Calculated properties

According to r2SCAN on r2SCAN+rVV10 geometries, a C atom (in C4HF6; bonded to 2 F and C) of reacted hexafluorobutadiene (turned into C4HF6 (with H from the slab, on Hf and O)) on hydroxylated monoclinic HfO2(001), with 7.6 bridging OH per nm² (coverage 0.95 per nm²) (remark: other products may be lower; less sure, as electrons probably drifted into a level that the hole pulls down) has a Bader charge of C (with the core hole, counting its charge) of 0.28 e and an adsorbate's gain of Bader electrons with the core hole (which overstates the charge transfer) of 0.19. At the r2SCAN on HSE06 geometries level, a complex of a C substitutional on Si and a Ge substitutional on Si in β-Si3N4 (charge -1, spin 1/2, about C1 symmetry, nucleus: N with 2 Si at 1.63 Å, 2.45 Å from the atom with the most spin) (remark: in a test radical the isotropic part was over 25% off the all-electron value) shows an isotropic ¹⁴N hyperfine coupling a of 18.5 MHz and an axial ¹⁴N hyperfine coupling b (A∥ = a + 2b) of 1.39 MHz.